DFT results

According to DFT-PBEsol, the (0001) surface of α-quartz SiO2 (P3121) (5.5 Å film) has an average distance from each atom to its closest neighbor of 1.578 angstrom, a slab thickness d between the centres of the outermost atoms of 4.476 angstrom and a shortest interatomic contact of 1.525 angstrom.

At the DFT-PBEsol level, a (110) thin film of VPtSi (vanadium platinum silicide) (about 8 Å thick (on the ordered crystal's own axes), with Pb for the outermost Si) shows an average distance from each atom to its closest neighbor of 2.473 angstrom, a geometric thickness (center to center of the outermost atoms) of 7.379 angstrom and a first-neighbor distance from a substitutional site to the film's host atoms of 2.787 angstrom.

At the DFT (LDA) level, a sheet of Ge4S4TeSe3 shows an average distance from each atom to its closest neighbor of 2.459 angstrom, a geometric thickness (center to center of the outermost atoms) of 3.242 angstrom, a cell length a of 6.913 angstrom, a mean bond length at the Se site for 3-fold coordination of 2.527 angstrom and a mean bond length at the Te site for 3-fold coordination of 2.763 angstrom.

According to DFT-PBEsol, a hexagonal Na3P(0001) slab (P63/mmc, No. 194) (8.8 Å film) has an average distance from each atom to its closest neighbor of 2.885 angstrom, a slab thickness d between the centres of the outermost atoms of 7.205 angstrom and a shortest interatomic contact of 2.845 angstrom.